According to r2SCAN+rVV10, the etch step (*Si)2(*SiF)SiF + H(g) → (*Si)(*SiF)SiHF + *Si• (H• breaking the Si-Si back bond) on dimer-reconstructed Si(100)-(2×1) surface with each dimer atom capped by one F (periodic surface cell, 1.18 nm² in area) has a zero-point energy correction to the reaction energy, from separated reactants to product of 0.19 eV.
At the r2SCAN+rVV10 level, the reaction CH3* + H* → CH4(g) (recombinative desorption) at two neighbouring rebonded atoms at a step's foot (Ge-CH3 and Ge-H) on otherwise Cl-covered Si(001)-2×1 with rebonded SB steps (4.73 nm² cell) (remark: a state with two lone dangling bonds may have a lower, spin-polarized form) shows a zero-point correction to ΔE_rxn, to the separated products of 0.01 eV.